r2SCAN with independent particles and G0W0's gap, where absorption reaches 1 per μm gives rhombohedral Sr2SbCl in No. 166 an optical absorption edge taken at α = 1 μm⁻¹ of 2.06 eV.
r2SCAN+rVV10 gives orthorhombic BaCuSn2(150) surface in No. 63 an E_vac − EF of 3.58 eV.
r2SCANh gives orthorhombic Sr2Ti3O8 in No. 35 (remark: without LO-TO splitting) a highest optical phonon frequency at Γ of 793 cm-1.
r²SCAN predicts that monoclinic ZrFe3Ge2(10-2) surface in No. 11 has a surface energy per unit area of 1.53 J/m2.
r²SCAN gives tetragonal Y4P3Se in No. 139 a magnetization M of 0.00 μB per atom.
Boltzmann equation in r2SCAN+rVV10 gives CaMg5Sb4 in P-3m1 a proportion of κL due to wave-like phonon tunnelling at 300 K (Boltzmann equation, r2SCAN) of 8.82 %, a lattice thermal conductivity anisotropy ratio κ_max/κ_min at 300 K (BTE, r2SCAN) of 1.04, a lowest directional κL at 300 K (r2SCAN, phonon BTE) of 1.78 W m⁻¹ K⁻¹, an average phonon linewidth-to-frequency ratio at 300 K from the Boltzmann transport equation with r2SCAN of 3.73 % and an orientation-averaged phonon thermal conductivity at 300 K from r²SCAN Boltzmann transport calculations of 1.81 W m⁻¹ K⁻¹.
AMSET without the carriers' screening of phonons (r2SCAN's bands fitted to HSE06's, with spin-orbit coupling) predicts that monoclinic Rb2Mg2S3 in No. 12 has a p-type carrier mobility at 600 K computed with AMSET of 0.0 cm²/(V s), an AMSET-calculated p-type power factor maximized over carrier concentration at 600 K of 1.3 μW/(cm K²), a thermoelectric power from AMSET for 10¹⁹ holes/cm³ at 600 K of 537 μV/K, a peak p-type ZT at 600 K with an assumed lattice thermal conductivity of 0.07, a hole mobility μh at 600 K along the second-highest-mobility axis (AMSET) of 0.0 cm²/(V s) and an intrinsic hole–polar-phonon scattering rate at 600 K of 1673.9 per ps.
r2SCAN0 gives orthorhombic tricalcium divanadate (Ca3V2O8) in No. 64 (remark: without LO-TO splitting) a highest optical phonon frequency at Γ of 924 cm-1.